Simulation summary

ZrMoS4 [P-6m2], neutral S-on-Mo antisite, 24-atom cell | PBE+D3(BJ) | mean outward relaxation of the nearest neighbours around the defect: 0.080 Å | maximum host-atom displacement: 0.143 Å
SnGe3 [P63mc], neutral Sn vacancy, 32-atom cell | DFT-PBEsol | mean outward relaxation of the nearest neighbours around the defect: -0.526 Å | maximum host-atom displacement: 0.576 Å
Li$_{3}$InGa [R3m, rhombohedral], neutral Li vacancy (next to 3 Ga, 4 In and 7 Li), 35-atom host supercell | DFT-PBEsol | mean outward relaxation of the nearest neighbours around the defect: -0.104 Å | maximum host-atom displacement: 0.449 Å
marcasite-type FeP$_{2}$ [Pnnm, orthorhombic], neutral P vacancy, 24-atom host supercell | DFT-r2SCAN | mean outward relaxation of the nearest neighbours around the defect: 0.170 Å | maximum host-atom displacement: 0.320 Å
Mn$_{2}$SSe [R$\bar{3}$m, rhombohedral], neutral Se vacancy, 28-atom host supercell | DFT-PBEsol | mean outward relaxation of the nearest neighbours around the defect: 0.400 Å | maximum host-atom displacement: 0.417 Å
In$_{4}$AlP$_{5}$ [Cm, monoclinic], neutral P vacancy (site 3 of 5), 30-atom host supercell | DFT-r2SCAN | mean outward relaxation of the nearest neighbours around the defect: -0.273 Å | maximum host-atom displacement: 0.417 Å
In$_{5}$GaAs$_{3}$Sb$_{3}$ [Pm, monoclinic], neutral As antisite on the Sb site (site 1 of 3), 24-atom host supercell | DFT-PBEsol | mean outward relaxation of the nearest neighbours around the defect: -0.116 Å | maximum host-atom displacement: 0.144 Å
CuPt-type InGaP$_{2}$, neutral In vacancy, 28-atom host supercell | DFT-PBEsol | mean outward relaxation of the nearest neighbours around the defect: -0.376 Å | maximum host-atom displacement: 0.480 Å
NbV3O8 [Cmmm], neutral O vacancy (site 2 of 3), 24-atom cell | DFT-PBEsol | mean outward relaxation of the nearest neighbours around the defect: 0.296 Å | maximum host-atom displacement: 0.422 Å
GaAl$_{3}$O$_{6}$ [R3, rhombohedral], neutral Ga antisite on the Al site (site 2 of 3), 40-atom host supercell | DFT-PBEsol | mean outward relaxation of the nearest neighbours around the defect: 0.050 Å | maximum host-atom displacement: 0.063 Å
TiSi$_{2}$O$_{6}$ [C222, orthorhombic], neutral Si vacancy, 36-atom host supercell | DFT-PBE | mean outward relaxation of the nearest neighbours around the defect: -0.292 Å | maximum host-atom displacement: 1.194 Å
In2GaAlSb4 [Pmm2], neutral In vacancy, 32-atom cell | DFT-PBE | mean outward relaxation of the nearest neighbours around the defect: -0.366 Å | maximum host-atom displacement: 0.427 Å
Sc3InGa2N6 [Cm], neutral Sc vacancy (site 2 of 3), 24-atom cell | DFT-r2SCAN | mean outward relaxation of the nearest neighbours around the defect: 0.127 Å | maximum host-atom displacement: 0.212 Å
NbMoS2Se2 [P3m1], neutral Se vacancy (next to 3 Nb), 24-atom cell | r2SCAN+D3(BJ) | mean outward relaxation of the nearest neighbours around the defect: 0.146 Å | maximum host-atom displacement: 0.375 Å
Au2Bi [Fd-3m], neutral Au vacancy, 24-atom cell | DFT-PBE | mean outward relaxation of the nearest neighbours around the defect: -0.109 Å | maximum host-atom displacement: 0.118 Å
Cu2TlTe2 [I4/mmm], neutral Cu vacancy, 25-atom cell | DFT-r2SCAN | mean outward relaxation of the nearest neighbours around the defect: -0.030 Å | maximum host-atom displacement: 0.113 Å
YPb2TaO6 [Amm2], neutral Pb vacancy, 30-atom cell | DFT-PBE | mean outward relaxation of the nearest neighbours around the defect: 0.414 Å | maximum host-atom displacement: 0.689 Å
tetragonal AgGaS$_{2}$, neutral S vacancy, 32-atom host supercell | DFT-PBEsol | mean outward relaxation of the nearest neighbours around the defect: -0.636 Å | maximum host-atom displacement: 1.052 Å
HfZr$_{2}$N$_{3}$ [P2/m, monoclinic], neutral Hf vacancy, 24-atom host supercell | DFT-PBE | mean outward relaxation of the nearest neighbours around the defect: 0.118 Å | maximum host-atom displacement: 0.132 Å
aluminate sodalite Ca$_{4}$Al$_{6}$O$_{12}$S, neutral Al vacancy, 46-atom host supercell | DFT-PBE | mean outward relaxation of the nearest neighbours around the defect: 0.084 Å | maximum host-atom displacement: 0.561 Å
HfZr$_{3}$O$_{8}$ [Pmm2, orthorhombic], neutral Zr vacancy (site 2 of 2), 24-atom host supercell | DFT-PBE | mean outward relaxation of the nearest neighbours around the defect: 0.129 Å | maximum host-atom displacement: 0.183 Å
InGaN2 [P-4m2], neutral N vacancy, under -0.5% of biaxial strain in the (001) plane (on the ordered crystal's own axes), 32-atom cell | DFT-PBEsol | mean outward relaxation of the nearest neighbours around the defect: -0.006 Å | maximum host-atom displacement: 0.211 Å
HfTa$_{2}$C$_{3}$ [P$\bar{3}$m1, trigonal], neutral Ta vacancy, 24-atom host supercell | DFT-PBEsol | mean outward relaxation of the nearest neighbours around the defect: 0.054 Å | maximum host-atom displacement: 0.067 Å
IrO$_{2}$ [Cmmm, orthorhombic], neutral Ir vacancy (site 2 of 2), biaxial ε$_{∥}$ = +1% on (110), 24 atoms/cell | DFT-PBEsol | mean outward relaxation of the nearest neighbours around the defect: 0.180 Å | maximum host-atom displacement: 0.243 Å